Simulation summary

When AlSiCN (P3m1) is calculated with WC, the calculated band-gap energy is 3.29 eV.

We ran r²SCAN+D3(BJ) on the Au_In defect in Bi2Te3-type In2Te3 (12.5% Au substitution) and found that its density of electronic states g(E) within roughly 0.4 eV on either side of the Fermi level is 0.363 states/eV per atom.

When the Si_Ge defect in La4Ge3 (#220) (on 1 of 12 sublattice sites) is calculated with HSE12, the density of electronic states g(E) within roughly 0.4 eV on either side of the Fermi level is 0.263 states/eV per atom.

When a sheet of KSnFBr2 (P21/m) (2 layers) is calculated with SCAN, the ionisation energy is 6.15 eV.